Computed values

compound & space group & functional & interlayer sliding barrier [meV/Å^2] \\
\hline
Ho1 Sb1 Te3 & R3m & r²SCAN+D4 & 3.00 \\